First-principles data

HISS predicts that MoPt<sub>2</sub> in Immm, orthorhombic (ε<sub>biax</sub> = +1.6% in the (100) plane, all other strains zero) (remark: without LO-TO splitting) has a highest optical phonon frequency at Γ of 177 cm⁻¹.